First-principles data

At the r2SCAN level, (111) cleavage through a layer of substitutional Cu on Co sites in cobalt disilicide [Fm-3m] (fluorite-type structure, 2.05 Cu per nm² or 1 per 4 primitive cells of the plane, neutral cell, cut between atomic planes 1.53 Å apart, with Si outermost on both sides) shows an unrelaxed separation energy at an opening displacement of 0.25 Å of 0.399 J/m2, an unrelaxed separation energy at an opening displacement of 0.45 Å of 0.972 J/m2, an unrelaxed separation energy at an opening displacement of 0.65 Å of 1.549 J/m2, an unrelaxed separation energy at an opening displacement of 0.9 Å of 2.166 J/m2, an unrelaxed separation energy at an opening displacement of 1.4 Å of 2.891 J/m2 and an unrelaxed separation energy at an opening displacement of 2.2 Å of 3.174 J/m2.
According to optB86b-vdW, a bilayer of H-WSTe (S-W-Te from the bottom) on H-WSTe (Te-W-S from the bottom) in AbA AbA stacking (sites lettered from the bottom, anions in capitals) (remark: not checked against measurements; sensitive to the choice of valence shells) has an energy difference ΔE with respect to the AbA BcB stacking order of 82.74 meV per unit cell and an interlayer gap Δz between the interfacial atomic planes of 3.611 Å.
According to r²SCAN+rVV10, acetic acid adsorbed on fluorinated rutile GeO2(110), with 5.6 terminal F and 5.6 bridging F per nm² (coverage 0.93 per nm², intact) (remark: at best metastable, as a reacted form is lower in r2SCAN+rVV10) has an E<sub>def</sub>,surf of 0.03 eV, an adsorbate contribution to the deformation energy of 0.01 eV, an adsorbate-slab interaction energy, excluding deformation energies of -0.54 eV and an adsorption energy contribution from nonlocal vdW correlation of -0.17 eV.
At the CCSD(T)//ωB97X-D3(BJ) level, the gas-phase dissociative electron attachment e⁻ + Ta(NtBu)F → Ta(NtBu)⁻ + F (remark: not checked against measurements; spin-contaminated) shows a thermochemical reaction threshold ΔE(0 K) of 5.60 eV.
At the r²SCAN+rVV10 with HSE06 band edges level, the point defect Rh<sub>Ge</sub> in Ge<sub>4</sub>SeS<sub>3</sub> [P-1] (an ordered alloy, on the 2i site with 2 S + 1 Se neighbours at a mean 2.48 Å) (remark: a lower state may be missing) shows a no-phonon line energy for electron trapping by the defect in charge state 0 of 0.87 eV, an E<sub>rel</sub> (e⁻ capture at q = 0) of 0.31 eV, a mean phonon energy E<sub>ph</sub> for capture of an electron by the 0 charge state of 21 meV, a lower-bound estimate of the Huang–Rhys parameter S for electron trapping in charge state 0 of 14.7, a classical activation energy for non-radiative electron capture by a centre of charge 0 of 0.25 eV and a 300 K emission peak width (FWHM) for capture of a CBM electron by the 0 charge state of 0.31 eV.
At the HSE06 level, Al_Si near the Si<sub>3</sub>N<sub>4</sub>/Al<sub>0.25</sub>Ga<sub>0.75</sub>N polar-face interfaces (2.6 Å into the amorphous Si3N4 from interface 1, the metal face, (0001), of Al0.25Ga0.75N against Si3N4, at a site bonded to 4 N) (remark: one site in one model; the defect moves or rebonds away from this site) shows a net spin polarization N↑ − N↓ in charge state 0 of 1 μB, a shortest interatomic distance from the Al atom to a bonded neighbour, N, charge state 0 of 1.719 Å, an IAO charge of the Al atom, charge state 0 of 1.12 e and a largest Hirshfeld-projected spin on any one atom, an N atom, charge state 0 of 0.56 μB.
At the r²SCAN+rVV10 level, a freestanding (001)-oriented film of SnO<sub>2</sub> in the α-PbO<sub>2</sub> structure (Pbcn, 6 cation layers thick) (indexed on a 4.7 × 5.7 × 5.2 Å cell, 2×1 cell, with 3 HF taken up on each face per 54 Å² cell) (remark: not checked against measurements; sensitive to the arrangement of H; the k-mesh can miss a band edge) shows a VBM depth below the mean vacuum level of the two faces of 8.31 eV, a mean electron affinity of the two faces of 6.59 eV and a calculated E<sub>g</sub> (counting any surface states) of 1.72 eV.
At the PBEsol ΔSCF on r²SCAN+rVV10 geometries level, a surface Hf atom (bonded to 6 O, and to N of the adsorbate; 1.8 Å below the adsorbate-free surface's top heavy atom; one of 2 alike) beside the adsorbed product of the step O-H* + ZrCp(NMe2)3 → O-Zr(C5H5)(NMe2)2* + HNMe2 on hydroxylated monoclinic HfO<sub>2</sub>(-111) surface (2.3 terminal OH/nm², 2.3 bridging OH/nm²) (coverage 0.76 per nm²) (remark: its lab check passed, but had no case like this; its calibration, in a metal, may not carry over; the product may have lower forms; less sure for a transition metal in a compound) shows a Hf 4f7/2 BE (vs. E<sub>vac</sub> of the adsorbate-free surface, one-point calibration to experiment) of 20.96 eV.
According to rev-vdW-DF2, HCHO(a) → CH<sub>2</sub>(a) + O(a) on Ru(0001) precovered with 1.3 1,5-COD/nm² (1.59 nm² cell, cod: 1,5-cyclooctadiene) has a C-O bond length in the transition state (breaking bond) of 2.03 Å, a transition-state imaginary-mode wavenumber with immobile slab atoms, sign dropped of 437 cm-1, a net Bader charge on the adsorbate in the activated complex of -0.91 e and a ΔZPE‡ (forward) of -0.08 eV.
At the r²SCAN+rVV10 level, the reaction Ga(CH3)2* → GaCH3* + CH3* (decomposition of an adsorbed fragment; the group's CH3 moves to a surface Al atom that is three or more bonds from its site, and its Ga atom bonds to a surface N atom that is two bonds from its site) at two bonded surface atoms (Al-H and N-Ga(CH3)2) on otherwise clean AlN(10-10) (1.23 nm² cell) shows a zero-point energy difference between transition state and initial state of -0.04 eV and a zero-point correction to ΔE<sub>rxn</sub> of -0.03 eV.
At the r2SCAN level, the point defect V<sub>O</sub> in wurtzite beryllium oxide (net spin 0 μB at charge +2 and 1 μB at charge +1) (remark: this method missed its lab check) shows a transition level ε(+2/+1) measured from the VBM of 3.12 eV and a transition level ε(+2/+1) measured down from the CBM of 5.44 eV.
At the DD-PBE0 on HSE06 geometries level, N<sub>O</sub>–Y<sub>La</sub> in hexagonal lanthanum oxide [P-3m1] (charge 0, spin 1/2, on the O site with 6 La at a mean 2.73 Å, about Cs symmetry, nucleus: Y with 6 O at 2.24 to 2.73 Å and 1 N at 2.69 Å, part of the defect, 2.69 Å from the atom with the most spin) (remark: the isotropic part lacks core polarization) shows an A<sub>iso</sub>(⁸⁹Y) of 3.93 MHz and an Y-89 axial HFCC b (A∥ = a<sub>iso</sub> + 2b) of -0.52 MHz.